First-principles data

crystal  system  theory  remark  formation energy (reference states: Al(s), CH4(g), H2O(g), NH3(g), H2(g)) [eV]
Al(dmap) adsorbed on Al/Ni-terminated NiAl(110)  dmap: 1-dimethylamino-2-propoxide  RPBE//rev-vdW-DF2  the same calculation in rev-vdW-DF2 missed its lab check  4.01